Computed values

1. GaP (space group F-43m), recoiling Ga atom, bonded to 4 P, 144-atom cell at 0 K, kicked along [-1 -0.72 0.65], 11° from pointing at a bonded neighbour, on a line that passes 0.5 Å from the P atom 2.3 Å ahead, one trajectory after a recoil of 17.2 eV: r²SCAN molecular dynamics excess potential energy over the defect-free crystal at t = 6.24 fs 1.51 eV, excess potential energy over the defect-free crystal at t = 7.96 fs 2.61 eV, excess potential energy over the defect-free crystal at t = 11.64 fs 5.44 eV, excess potential energy over the defect-free crystal at t = 18.08 fs 5.47 eV, excess potential energy over the defect-free crystal at t = 25.59 fs 4.39 eV, excess potential energy over the defect-free crystal at t = 39.18 fs 7.69 eV
2. WSe$_2$ (tungsten selenide), primary knock-on selenium atom, 2H polytype, bonded to 3 W, 168-atom cell at 0 K, r2SCAN+rVV10 lattice, recoil about 3° off [11$\bar{2}$0] and 47° from a bonded neighbour, impact parameter 0.2 Å to the Se atom 3.3 Å ahead, single trajectory at 29.7 eV recoil energy: HSE06 on r²SCAN geometries (remark: not checked against measurements) maximum potential energy along the trajectory relative to the perfect crystal 24.69 eV
3. InGaZnO$_4$ (indium gallium zinc oxide), primary knock-on oxygen atom, layered, Ga/Zn-ordered structure, axes b < a < c, bonded to 3 In and 1 Zn, 182-atom cell at 0 K, kicked about 3° off [001], 60° from pointing at a bonded neighbour, on a line that passes 1.7 Å from the Zn atom 4.1 Å ahead, one trajectory after a recoil of 14.3 eV: PBEsol on r²SCAN geometries (remark: not checked against measurements; may be off, as a trajectory didn't conserve energy well) maximum potential energy along the trajectory relative to the perfect crystal 10.45 eV
4. AlAs (aluminum arsenide) (space group F$\bar{4}$3m), primary knock-on aluminum atom, E$_{PKA}$ = 22.6 eV, one run, T = 0 K, 144 atoms, CN = 4 (As), initial velocity along [-1 -0.72 0.65], 11° off the PKA→bonded neighbor vector, impact parameter b = 0.5 Å to As 2.4 Å ahead: RPBE on r²SCAN geometries (remark: not checked against measurements) maximum potential energy along the trajectory relative to the perfect crystal 16.72 eV
5. GaSb (gallium antimonide) (space group F$\bar{4}$3m), primary knock-on gallium atom, E$_{PKA}$ = 24.8 eV, one run, T = 0 K, 144 atoms, CN = 4 (Sb), initial velocity along [-1 0.15 0.55], 46° off the PKA→bonded neighbor vector, impact parameter b = 1.2 Å to Sb 4.9 Å ahead: r²SCAN molecular dynamics excess potential energy over the defect-free crystal at t = 59.18 fs 10.42 eV, excess potential energy over the defect-free crystal at t = 86.93 fs 9.18 eV, excess potential energy over the defect-free crystal at t = 131.98 fs 14.34 eV, excess potential energy over the defect-free crystal at t = 193.94 fs 17.63 eV, excess potential energy over the defect-free crystal at t = 291.44 fs 17.57 eV, excess potential energy over the defect-free crystal at t = 433.94 fs 14.66 eV
6. AlF$_3$ (aluminum fluoride), primary knock-on fluorine atom, α-AlF$_3$ lattice, atom bound to 2 Al, 176-atom simulation cell, 0 K, knock-on along [0.7 0.3 -1 0.95], 28° from the nearest bond direction, trajectory line passing 0.8 Å from the F atom 5.0 Å in front, single simulation with 42.8 eV given to the recoil: HSE06 on r²SCAN geometries (remark: not checked against measurements) maximum potential energy along the trajectory relative to the perfect crystal 27.99 eV
7. ordered In$_{0.5}$Ga$_{0.5}$As, primary knock-on arsenic atom, CuAu-ordered ZB, first shell 2 Ga and 2 In, 144 atoms per supercell, 0 K, recoil direction roughly 3° from [111], 70° off the closest bond, b = 2.2 Å from the As atom 3.3 Å downstream, single run, E$_R$ = 9.95 eV: HSE06 on r²SCAN geometries (remark: not checked against measurements) maximum potential energy along the trajectory relative to the perfect crystal 9.13 eV
8. AlSb (space group F-43m), recoiling Al atom, bonded to 4 Sb, 144-atom cell at 0 K, kicked about 3° off [111], 3° from pointing at a bonded neighbour, on a line that passes 0.1 Å from the Sb atom 2.7 Å ahead, one trajectory after a recoil of 13.1 eV: r2SCAN (remark: not checked against measurements) maximum potential energy along the trajectory relative to the perfect crystal 11.21 eV
9. SiC (space group P6$_3$mc), primary knock-on carbon atom, 4H polytype, PKA on one of the inequivalent sites with 4 Si nearest neighbors, 192-atom supercell at 0 K, recoil along [0.45 0.55 -1 0.12], 26° from the direction to a bonded neighbor, impact parameter 0.8 Å with the C atom 3.0 Å ahead, single trajectory at a PKA energy of 51.4 eV: r²SCAN molecular dynamics excess potential energy over the defect-free crystal at t = 271.04 fs 24.48 eV
10. Sb2Te3, recoiling Te atom, tetradymite structure, bonded to 3 Sb, 140-atom cell at 0 K, at r2SCAN+rVV10's lattice, kicked about 3° off [000-1], 121° from pointing at a bonded neighbour, on a line that passes 2.2 Å from the Sb atom 4.8 Å ahead, one trajectory after a recoil of 10.9 eV: HSE06 on r²SCAN geometries (remark: not checked against measurements) maximum potential energy along the trajectory relative to the perfect crystal 8.46 eV
11. GaN (gallium nitride) (space group P6$_3$mc), primary knock-on nitrogen atom, wurtzite-type, 192-atom supercell at 0 K, one trajectory, recoil atom 4-fold coordinated by Ga, launched with 20.6 eV along [0.19 0.81 -1 0.17], 14° from head-on with a bonding partner, Ga atom 1.9 Å along the launch line and 0.5 Å off it: r²SCAN molecular dynamics excess potential energy over the defect-free crystal at t = 2.67 fs 3.15 eV, excess potential energy over the defect-free crystal at t = 4.02 fs 8.56 eV, excess potential energy over the defect-free crystal at t = 5.44 fs 14.93 eV, excess potential energy over the defect-free crystal at t = 8.08 fs 10.57 eV, excess potential energy over the defect-free crystal at t = 11.95 fs 2.84 eV, excess potential energy over the defect-free crystal at t = 17.55 fs 6.94 eV
12. MoS$_2$ (molybdenum sulfide), primary knock-on sulfur atom, 2H stacking, CN = 3 (Mo), N = 150 atoms, T = 0 K, lattice from r2SCAN+rVV10, recoil tilted ~3° from [10$\bar{1}$0], 65° from the vector to a bonded atom, impact parameter b = 1.4 Å for the Mo 3.7 Å downrange, E$_{PKA}$ = 15.7 eV, single run: r²SCAN molecular dynamics excess potential energy over the defect-free crystal at t = 3.48 fs 0.61 eV, excess potential energy over the defect-free crystal at t = 5.86 fs 1.54 eV, excess potential energy over the defect-free crystal at t = 8.33 fs 2.73 eV, excess potential energy over the defect-free crystal at t = 12.26 fs 4.73 eV, excess potential energy over the defect-free crystal at t = 18.13 fs 7.18 eV, excess potential energy over the defect-free crystal at t = 26.92 fs 9.24 eV
13. Si2N2O, recoiling N atom, sinoite structure, axes c < b < a, bonded to 3 Si, 200-atom cell at 0 K, kicked about 3° off the line of one of its bonds, away from that neighbour, 60° from pointing at a bonded neighbour, 14° from the c axis, on a line that passes 1.1 Å from the N atom 2.5 Å ahead, one trajectory after a recoil of 15.7 eV: r²SCAN molecular dynamics excess potential energy over the defect-free crystal at t = 26.46 fs 10.63 eV, excess potential energy over the defect-free crystal at t = 41.08 fs 12.64 eV, excess potential energy over the defect-free crystal at t = 60.53 fs 12.36 eV, excess potential energy over the defect-free crystal at t = 88.12 fs 11.92 eV, excess potential energy over the defect-free crystal at t = 130.22 fs 11.85 eV, excess potential energy over the defect-free crystal at t = 196.89 fs 11.48 eV
14. InP (indium phosphide) (space group F$\bar{4}$3m), primary knock-on phosphorus atom, primary knock-on atom with 4 bonds to In, initial kinetic energy 10.9 eV, directed along [0.75 0.4 1], 54° from head-on with a bonded neighbor, aimed 1.4 Å wide of the P atom 3.9 Å ahead, one 144-atom simulation at 0 K: r²SCAN molecular dynamics (remark: may be off, as a trajectory didn't conserve energy well) excess potential energy over the defect-free crystal at t = 39.92 fs 6.93 eV, excess potential energy over the defect-free crystal at t = 59.66 fs 8.47 eV, excess potential energy over the defect-free crystal at t = 86.82 fs 8.32 eV, excess potential energy over the defect-free crystal at t = 133.29 fs 8.04 eV, excess potential energy over the defect-free crystal at t = 195.83 fs 8.18 eV, excess potential energy over the defect-free crystal at t = 289.74 fs 8.69 eV
15. HfO$_2$ (hafnium oxide), primary knock-on oxygen atom, 192-atom baddeleyite supercell (monoclinic, a < b < c, β = 99°) at 0 K, recoiling atom bonded to 4 Hf, launched along [-0.2 -0.29 -1] 33° away from a bonded-neighbour direction, passing the O atom 2.5 Å ahead at 0.9 Å, one trajectory, recoil energy 42.8 eV: r2SCAN (remark: not checked against measurements) maximum potential energy along the trajectory relative to the perfect crystal 30.14 eV